* NaBaH3 (Pnma), element: H, temperature: 600, vacancies: 2: PET-MAD corrected by r²SCAN, by classical dynamics (remark: the mean slope of a curved Arrhenius plot) activation energy of H's diffusion with 2% of its sites empty, in dynamics under a potential corrected by DFT 0.28 eV